Computed values

Calculations on tetragonal (P42/nmc) HfO2 with Sm on 12.5% of the cation sites and compensating vacancies on 3.12% of the O sites (stress-free, one quasi-random Hf28Sm4O62 cell) with r2SCAN+rVV10 (remark: this method missed its lab check; the tetragonal cell is distorted, and is tetragonal only on average; nearer to cubic than to tetragonal) yield a mean static dielectric constant at fixed strain of 30.0, a lowest principal low-frequency permittivity at constant strain, electronic plus ionic of 24.4, an intermediate principal value of the clamped static dielectric tensor of 28.9 and a maximum principal value of the clamped static dielectric tensor (constant strain) of 36.6. Calculations on a Zn atom (bonded to 4 O; 3.68 Å from the defect) at an O vacancy holding two H (charge 0; as two H on metals; the missing O was bonded to 3 In and 1 Ga; nearest metals Ga at 1.9 Å, In at 2.3 Å, In at 2.6 Å, In at 2.6 Å and Ga at 3.3 Å) in amorphous InGaZnO_x (In/Ga/Zn molar ratio 2/1/2) with DFT (r2SCAN) (remark: such values missed their lab check; a learned potential made the glass) yield an electric quadrupole interaction constant C_Q(⁶⁷Zn) of 16.0 MHz and a η (EFG) of 0.41.